Calculated properties

Calculations on LiBO2 [I-42d] (bands: hse06, direction: fastest, kelvin: 600, field: 100, length: 50) with ensemble Monte Carlo (on r²SCAN's valleys corrected by HSE06) yield an average electron transit velocity for the first 50 nm traveled in a 100 kV/cm field at 600 K of 0.37 10⁷ cm/s and a Monte Carlo electron mobility along the field at 600 K of 40 cm² V⁻¹ s⁻¹.